Calculated properties

gas-phase dissociation S(OtBu)2⁻ → S(OtBu) + OtBu⁻
functional: ωB97M-V//ωB97X-D3(BJ)
remark: not checked against measurements
D(0 K): 1.02 eV

amorphous ternary oxide containing gallium and zinc in a mole ratio of 2 to 1, O atom (bonded to 2 Ga and 1 Zn; 1.81 Å from the defect) at an O vacancy with one H 4.1 Å away (charge -1; as H on metal; the missing O was bonded to 2 Ga and 1 Zn; the metals nearest to the vacant site are Zn at 1.3 Å, Ga at 1.4 Å, Ga at 2.5 Å, Ga at 3.3 Å and Ga at 3.7 Å)
functional: r2SCAN meta-GGA
remark: not checked against measurements; a learned potential made the glass; metals trap two of the electrons; includes a lasting rearrangement of the glass; without the cell's charged background, about 0.2 eV higher per unit of positive charge; with the core hole its sign may differ
O 1s binding energy shift in the initial-state approximation, relative to the O mean in the pristine film: -1.03 eV
O 1s BE shift (initial state only, same atom, defective minus pristine): -0.74 eV

hafnium silicate (I41/amd, #141), antimony substitutional on hafnium, charge 0, spin 1/2, about D2d symmetry, nucleus: Sb with 8 O at 2.15 to 2.32 Å, part of the defect and with the most spin
functional: DD-PBE0 on HSE06 geometries
remark: this charge is never the stable one
¹²¹Sb nuclear quadrupole coupling constant: -54.4 MHz
spin-up minus spin-down electron count in the atom's Voronoi cell: 0.356 electrons

ScF3(100) surface at its five-coordinated site, reaction Sc* + 3 F* + iPrOH(g) → Sc vacancy + ScF2(OiPr)(g) + HF(g) at a top Sc atom (originally bonded to 5 F), 1.62 nm^2 surface supercell
functional: ωB97M-V//r2SCAN+rVV10
remark: r2SCAN+rVV10 missed its lab check on which materials etch; includes a rearrangement of the surface; the vacancy's form may be peculiar to r2SCAN+rVV10
net reaction energy per atom removed: 5.93 eV

defect complex of N_O and H near the interface of amorphous SiO2 on amorphous InGaZnO4, at a depth of 1.3 Å in amorphous InGaZnO4 from interface 1
functional: HSE06 hybrid DFT
remark: one site in one model; one charge is only metastable; the glass itself may hold the carrier; the passivant doesn't stay bonded at the defect; includes a wider rearrangement of the stack; an unsure charge correction; this method missed its lab check
(+5/+4) charge transition level above the a-InGaZnO4 VBM: 3.08 eV
(+4/+3) charge transition level above the a-InGaZnO4 VBM: 2.67 eV

diffusion of the N self-interstitial along the Σ13 (31-40) twin boundary in WC-type TaN
functional: r2SCAN meta-GGA
remark: not checked against measurements
migration energy along [0001]: 1.92 eV
migration energy along [5-720]: 7.16 eV
lowest-direction migration energy relative to bulk: -0.78 eV
migration barrier in the easiest direction minus the bulk's, plus the segregation energy: -5.97 eV

amorphous ternary oxide containing indium and gallium in a mole ratio of 1 to 5, O atom (bonded to 3 Ga at 1.87 to 1.99 Å), pristine, quenched model 4
functional: r2SCAN with semicore states
remark: such values missed their lab check; a learned potential made the glass
electric quadrupole coupling constant C_Q of the O-17 nucleus: 3.36 MHz

wurtzite aluminum nitride (P63mc, #186), hafnium substitutional on aluminum adjacent to a nitrogen-site vacancy, overall spin moment 1 μB when the defect charge is +1, 2 μB when it is 0
functional: DD-r2SCAN
remark: such values missed their lab check
vertical transition energy for radiative electron capture, initial charge state +1: 2.07 eV
vertical electron photoionization energy of the defect in charge state 0: 3.61 eV
vertical emission energy for recombination of a valence band hole with the defect in charge state 0: 3.03 eV
vertical photoionization energy for hole emission from charge state +1: 4.58 eV

vanadium disilicide (P6222, #180), freestanding 1.07-nm-thick (10-11)-oriented thin film, atomic layers: 23, termination: Si on both faces, as-cut spacing to next Si layer: 0.60 Å
functional: RPBE on rescaled r2SCAN geometries
remark: functionals differ widely on its moments
Fermi-level DOS per atom: 0.699 states/(eV atom)

wurtzite ZnO (P63mc), Al on Zn's site next to Cu on Zn's site, charge 0, C1 symmetry, local vibrational mode: the 6th highest of 7, in a phonon gap
functional: r2SCAN meta-GGA
remark: its lab check passed, but had no case like this; the structure may be metastable in r2SCAN
harmonic vibrational frequency: 313 cm^-1

bare RuAl(110), ordered monolayer of the amine C12H27N (R-NH2 → RNH2*, R = dodecyl), 3.19 molecules per nm², 2 per cell
functional: rev-vdW-DF2
remark: this kind of calculation missed its lab check; r2SCAN+rVV10's magnetism here may be an artefact; such tilts were far too large
mean tilt angle θ of the tails relative to the surface normal: 56.5 deg

Ru(tmm)(CO)3* → Ru(CO)3* + tmm* on Ru(10-15) precovered with 11.8 H per nm², 1.69 nm² cell, tmm: trimethylenemethane
functional: rev-vdW-DF2
Ru-C bond length in the transition state (breaking bond): 2.40 angstrom
ν_imag of the transition state (magnitude, slab frozen): 140 cm^-1
net atomic Bader charges summed over the adsorbate in the transition state: -1.20 e
ΔZPE‡ (forward): -0.07 eV

A-lanthana, nitrogen substitutional on oxygen, overall spin moment 1 μB when the defect charge is +2, 0 μB when it is +1
functional: r2SCAN meta-GGA
remark: one charge is never the lowest (negative U)
ΔQ (+2/+1): 3.53 amu^½ Å
largest atomic displacement between the +2 and +1 charge states: 0.31 angstrom

diamond cubic silicon (Fd-3m, #227), substitutional zinc
functional: HSE06 hybrid DFT
nearest-neighbour Zn–Si distance, charge state -1: 2.33 angstrom
Zn displacement from the ideal lattice site, charge state -1: 0.04 angstrom
nearest-neighbour Zn–Si distance, charge state -2: 2.33 angstrom
Zn displacement from the ideal lattice site, charge state -2: 0.03 angstrom

bare β-Si3N4(10-10), surface N atom (bonded to 3 Si; 2.0 Å below the adsorbate-free surface's top heavy atom; N-Si 1.73 to 1.75 Å) beside intact adsorbed SiMe3(NMe2), coverage 0.76 per nm²
functional: PBEsol ΔSCF on r2SCAN+rVV10 geometries
remark: its lab check passed, but had no case like this; a bond of the surface opens
N 1s core-level binding energy (CLBE, from the surface's pre-adsorption vacuum level, aligned to one measured peak): 403.11 eV
ΔEB(N 1s) relative to the substrate line: -0.55 eV

MgZnSe2 (P-4m2, #115), chlorine at an interstitial site, alloy with an ordered atomic arrangement
functional: HSE06 hybrid DFT
nearest-neighbour Cl–Mg distance, charge state -1: 2.35 angstrom

titanium disilicide (Fddd, #70), freestanding 1.24-nm-thick (111)-oriented thin film, a < b < c setting, 20 atomic layers, Si-terminated on both faces with the cut 0.28 Å above the next Si layer, ordered O adlayer of 4.4 atoms/nm² on the top face
functional: r2SCAN meta-GGA
remark: not checked against measurements; partly reconstructed from the ideal cut; for the clean film: partly reconstructed from the ideal cut
oxygen adsorption energy ΔE_ads per adatom (referenced to ½ O2, negative if favorable, without zero-point correction): -3.85 eV

the reaction TaI5* + Si* → TaI4* + SiI* on Si-terminated TaSi2(10-12) precovered with 11.8 Si per nm², 1.53 nm² cell
functional: r2SCAN+rVV10//rev-vdW-DF2
remark: the same calculation in rev-vdW-DF2 missed its lab check on clean surfaces' barriers; an adsorbed state may be short-lived; the surface itself rearranges; the barrier may be too high, as the path starts above the reactants' lowest state
activation barrier from reactants adsorbed at infinite separation: 1.08 eV

reaction CoCp2(g) + 2 SiH4(g) → CoSi2(s) + 5 C2H2(g) + 4 H2(g)
functional: optB88-vdW//rev-vdW-DF2
remark: this method missed its lab check, putting depositions too far uphill
reaction energy without zero-point or thermal corrections: 8.33 eV
Gibbs reaction energy at 200 °C, all gases at 1 bar each: 3.70 eV
Gibbs reaction energy at 300 °C, all gases at 1 bar each: 2.84 eV
Gibbs reaction energy at 400 °C, all gases at 1 bar each: 1.96 eV

thermal ALD of Ti5Si3 on Si/Ti-terminated Ti5Si3(0001) from Ti(N(CH3)2)2Cl2, then SiHCl3, then H2, doses: 10 Pa for 2 s then 100 Pa for 10 s then 100 Pa for 10 s, with 5 s purges
functional: a mean-field microkinetic model on optB88-vdW//rev-vdW-DF2 (worse than guessing on published processes)
remark: this model missed its lab check; growth from the precursor alone may be false; the model has no sink for the precursor's carbon, so any that stays limits growth; some by-products' volatility is assumed; etching; that may be false, as this functional puts deposition too far uphill; the amount may depend on the film's assumed reach
net per-cycle Si growth at 300 °C: -5.6 atoms/nm²
net per-cycle Ti growth at 300 °C: -9.4 atoms/nm²

oxidation of Si(SiH3)2F-SiH3 (a cluster analogue of silicon) at its Si-Si linkage by H2O2 plus HF in aqueous media, multi-step oxidation pathway, 3 extra explicit waters, 1 mol L⁻¹ pre-associated etchant
functional: ωB97M-V/C-PCM//B3LYP-D4
remark: this method missed its lab check
Gibbs free energy of association of the separated reactants into the reactant complex at 25 °C: 35.4 kJ/mol
relative Gibbs energy of TS1 (Si-O bond forming and H transfer, 25 °C, separated reactants taken as zero): 60.6 kJ/mol
Gibbs free energy change for forming the intermediate adduct from the separated reactants at 25 °C: 62.3 kJ/mol
Gibbs energy at 25 °C of the 2nd TS (forming bond Si–O, breaking bonds Si–Si and O–O, 3 hydrogen transfers) minus that of the separated reactants: 97.6 kJ/mol
Gibbs free energy of the product complex relative to the separated reactants at 25 °C: -492.4 kJ/mol

hydroxylated α-Al2O3(0001), with 15.3 bridging OH per nm², band of the bend of OH bonded to two Al (mixed with the rock of CH3 bonded to Si; the 3rd highest in wavenumber of 3 such; 5 modes per cell) at the reacting site before the step O-SiMe3* + Al2Me6 → O-Al2Me5* + SiMe4 (earlier: SiMe3(NMe2) binds at O-H and loses NMe2 as HNMe2), 1.4 nm² cell
functional: r2SCAN+rVV10
remark: such values missed their lab check in r2SCAN+rVV10
intensity-weighted average harmonic wavenumber: 827 cm^-1
harmonic frequency with H replaced by D: 669 cm^-1

aminated monoclinic HfO2(001), with 3.8 bridging NH2 and 3.8 bridging OH per nm², B atom (bonded to 3 Cl, and to O of the surface) of intact adsorbed BCl3, coverage 0.95 per nm²
functional: r2SCAN+rVV10
remark: the surface is metastable, as it has a lower form
length of the shortest boron–chlorine bond: 1.85 angstrom
max. B-Cl bond distance: 1.95 angstrom
r(B_ads–O_surf): 1.41 angstrom
height z (z = 0 at the top heavy atom of the adsorbate-free surface): 1.2 angstrom

amorphous indium gallium zinc oxide with an atomic ratio of In:Ga:Zn = 2:1:3, O atom (neighbours Zn at 1.81 Å (which has 3 O), Zn at 1.85 Å (4 O), Zn at 1.94 Å (4 O)), pristine, quenched model 5, 1 eV broadening, energies calibrated against the measured ZnO peak
functional: r2SCAN with a full core hole
remark: such values missed their lab check; a learned potential made the glass
O K-edge onset energy (σ = 0.25 Mb): 531.91 eV
centre of gravity of the oxygen K-edge X-ray absorption spectrum over 528–548 eV: 539.04 eV
position of the 1st of 3 absorption peaks at the O K edge: 533.4 eV
photon energy of O K-edge absorption peak 2 of 3: 535.7 eV
position of the 3rd of 3 oxygen K-edge X-ray absorption peaks: 545.6 eV